Simulation summary

compound, symmetry, functional, result
Sr2CaPbO, P4/mmm, DFT-PBEsol, highest Gamma-point phonon wavenumber of the calculated cell 273.3 1/cm
TiSiO4, Pmn21, rigid-ion Morse (force field), highest Gamma-point phonon wavenumber of the calculated cell 956.2 1/cm
NbTaHfSr3O9, "Amm2, No. 38", MACE-MPA-0 (machine-learned potential), highest Gamma-point phonon wavenumber of the calculated cell 689.4 1/cm
SnTi2SiO8, "I-4m2, No. 119", DFT-r2SCAN, highest Gamma-point phonon wavenumber of the calculated cell 931.6 1/cm
ordered GaSb0.75As0.25, "P-43m, No. 215", PET-OMat-S (machine-learned potential), highest Gamma-point phonon wavenumber of the calculated cell 221.2 1/cm; ΔH_mix relative to GaAs (F-43m) and GaSb (F-43m) 17.49 meV atom⁻¹
ordered HgTe0.75S0.25, "P-43m, No. 215", DFT-r2SCAN, highest Gamma-point phonon wavenumber of the calculated cell 210.9 1/cm; ΔH_mix relative to HgTe (F-43m) and HgS (F-43m) 23.27 meV atom⁻¹
ordered In0.5Al0.5P, "P3m1, No. 156", MACE-MPA-0 (machine-learned potential), highest Gamma-point phonon wavenumber of the calculated cell 399.2 1/cm
BaSrZrTiO6, I-4, DFT-PBEsol, highest Gamma-point phonon wavenumber of the calculated cell 793.9 1/cm